Calculated properties

## OH-terminated α-cristobalite SiO2(101) bearing 4.9 single Si–OH groups per square nanometer, surface O atom (bonded to H and Si, and to Nb of the adsorbate; donating an H bond to O; level with the adsorbate-free surface's top heavy atom) beside intact adsorbed Nb(OEt)5, coverage 0.61 per nm²
r²SCAN+rVV10 results
bond length O-H: 0.97 Å
bond length O-Si: 1.65 Å
bond length O-Nb (to the adsorbate): 2.38 Å
hydrogen-bond length from H to its acceptor (donated to O): 2.25 Å

## hydroxylated α-Al2O3(0001) slab carrying 15.3 bridging OH groups per square nanometer of surface, surface O atom (bonded to H and 2 Al, and to Al of the adsorbate; donating 2 H bonds to O; 0.2 Å above the adsorbate-free surface's top heavy atom) beside intact adsorbed AlEt3, coverage 0.73 per nm²
r²SCAN+rVV10 results
bond length O-H: 0.99 Å
shortest bond length O-Al: 1.91 Å
longest bond length O-Al: 2.16 Å
bond length O-Al (to the adsorbate): 1.94 Å
shortest hydrogen-bond length from H to its acceptor (donated to O): 2.04 Å